DFT results

4H-SiC in P63mc, V on Si's site, 4H polytype, quasi-cubic (k) Si site, charge -1, 2 unpaired electrons, no free-carrier scattering, 1e20 defects/cm³ by PBEsol (partly with r2SCAN force constants) + T-matrix and Boltzmann transport (remark: the same calculation in r2SCAN missed its lab check on dopants that give free carriers; leaves out scattering by the defect's spin or reorientation; from a small supercell, whose images affect the defect strongly; sensitive to a small gap between the defect's levels) → mean rate of pure mass-difference scattering of phonons by defects at 2 THz 0.059 ns⁻¹, mean rate of pure mass-difference scattering of phonons by defects at 3 THz 0.34 ns⁻¹, mean rate of pure mass-difference scattering of phonons by defects at 4 THz 1.3 ns⁻¹, mean rate of pure mass-difference scattering of phonons by defects at 6 THz 15 ns⁻¹, mean rate of pure mass-difference scattering of phonons by defects at 8 THz 70 ns⁻¹, mean rate of pure mass-difference scattering of phonons by defects at 12 THz 34 ns⁻¹